calcium magnesium silicide [Pnma], (010)-oriented surface, 11.0 Å film by PBEsol+D3(BJ) (remark: doubtful: it includes the strain energy of another functional's geometry) -> specific surface energy 1.4 J/m2
zinc telluride, (110)-oriented surface, 6.5 Å film by PET-MAD-S 1.6 (machine-learned potential) -> specific surface energy 0.4 J/m2 [experiment: surface energy = 0.56 J/m² ((110) face, fracture energy, fracture experiments)]
In4GaAs2Sb3 [R3m], (11-20) surface, 4.5 Å film by revPBE+D3(BJ) (remark: doubtful: it includes the strain energy of another functional's geometry) -> specific surface energy 0.5 J/m2
Mg2HgZn2Te5 [R3m], (11-20) surface, 6.8 Å film by PBEsol+D3(BJ) -> specific surface energy 0.6 J/m2
B1 gadolinium nitride, (001)-oriented surface, 9.8 Å film by PBEsol -> specific surface energy 1.0 J/m2
TaMoN2 [P6_3/mmc], (11-20)-oriented surface, 7.3 Å film by rev-vdW-DF2 (remark: doubtful: it includes the strain energy of another functional's geometry) -> specific surface energy 3.1 J/m2
sodium tantalate [R3c], (11-20)-oriented surface, 11.0 Å film by CHGNet 0.3.0 (machine-learned potential) -> specific surface energy 0.8 J/m2
Ni2B [I4/mcm], (101) surface, 4.8 Å film by PBEsol -> specific surface energy 2.6 J/m2
HgMg2SeTe2 [Imm2], (100)-oriented surface, 6.7 Å film by PBE (remark: doubtful: it includes the strain energy of another functional's geometry) -> specific surface energy 0.3 J/m2
fluorite-type nickel disilicide, (111)-oriented surface, 18.7 Å film by PBEsol -> specific surface energy 1.2 J/m2
VAuZn2 [P4/mmm], (110)-oriented surface, 5.8 Å film by PBE (remark: doubtful: it includes the strain energy of another functional's geometry) -> specific surface energy 1.2 J/m2
β-Sn3N4 [P63/m], (0001) surface, 8.6 Å film by PBEsol+D3(BJ) (remark: doubtful: it includes the strain energy of another functional's geometry) -> specific surface energy 2.0 J/m2